Computed values

gaseous NiCl2(thf), name: dichloro(tetrahydrofuran)nickel; binary-encounter-Bethe (BEB) theory on G0W0 levels//ωB97X-D3(BJ) (remark: not checked against measurements); ⟨σ$_{ion}$ v⟩ for Maxwellian electrons at kT_e = 2 eV: 3.9e-16 m³/s; ⟨σ$_{ion}$ v⟩ for Maxwellian electrons at kT_e = 3 eV: 3.6e-15 m³/s; ⟨σ$_{ion}$ v⟩ for Maxwellian electrons at kT_e = 5 eV: 2.5e-14 m³/s; ⟨σ$_{ion}$ v⟩ for Maxwellian electrons at kT_e = 10 eV: 1.4e-13 m³/s
gaseous ReO2Me, name: methyldioxorhenium; binary-encounter-Bethe (BEB) theory on G0W0 levels//ωB97X-D3(BJ) (remark: not checked against measurements); ⟨σ$_{ion}$ v⟩ for Maxwellian electrons at kT_e = 2 eV: 2.9e-16 m³/s; ⟨σ$_{ion}$ v⟩ for Maxwellian electrons at kT_e = 3 eV: 2.2e-15 m³/s; ⟨σ$_{ion}$ v⟩ for Maxwellian electrons at kT_e = 5 eV: 1.4e-14 m³/s; ⟨σ$_{ion}$ v⟩ for Maxwellian electrons at kT_e = 10 eV: 7.4e-14 m³/s
gaseous CoCl2(NH2), name: amidodichlorocobalt; binary-encounter-Bethe (BEB) theory on G0W0 levels//ωB97X-D3(BJ) (remark: not checked against measurements); ⟨σ$_{ion}$ v⟩ for Maxwellian electrons at kT_e = 2 eV: 2.4e-16 m³/s; ⟨σ$_{ion}$ v⟩ for Maxwellian electrons at kT_e = 3 eV: 2.2e-15 m³/s; ⟨σ$_{ion}$ v⟩ for Maxwellian electrons at kT_e = 5 eV: 1.5e-14 m³/s; ⟨σ$_{ion}$ v⟩ for Maxwellian electrons at kT_e = 10 eV: 8.1e-14 m³/s
gaseous Nb(NtBu)F3, name: (tert-butylimido)trifluoroniobium; binary-encounter-Bethe (BEB) theory on G0W0 levels//ωB97X-D3(BJ) (remark: not checked against measurements); ⟨σ$_{ion}$ v⟩ for Maxwellian electrons at kT_e = 2 eV: 2.5e-16 m³/s; ⟨σ$_{ion}$ v⟩ for Maxwellian electrons at kT_e = 3 eV: 2.5e-15 m³/s; ⟨σ$_{ion}$ v⟩ for Maxwellian electrons at kT_e = 5 eV: 2e-14 m³/s; ⟨σ$_{ion}$ v⟩ for Maxwellian electrons at kT_e = 10 eV: 1.2e-13 m³/s